Calculated properties

formula	symmetry	case	theory	result
Ca2H3Br	P-3m1	-	HISS	computed band gap 3.08 eV
Zn3GeSb4	I-42m	neutral vacant zinc site (Va(Zn)) (site 2 of 2), simulation box of 32 atoms	DFT (PBEsol)	density of states within about 0.4 eV of the Fermi level 0.447 states/eV per atom